germanium monosulfide, ultrathin sheet, ε_biax = +2% in plane
functional: rVV10
remark: without LO-TO splitting
highest Γ-point phonon frequency: 326 cm-1

cubic lithium bismuthide (Fm-3m)
functional: PBE+D3
remark: without LO-TO splitting
highest Γ-point phonon frequency: 329 cm-1

FeRu (P4/mmm)
functional: r²SCAN+rVV10
remark: doubtful; without LO-TO splitting
highest Γ-point phonon frequency: 156 cm-1

ordered Ge₀.₅Si₀.₅O₂ (Cmmm), ε_biax = -0.5% in the (100) plane
functional: GGA-PBE
remark: without LO-TO splitting
highest Γ-point phonon frequency: 856 cm-1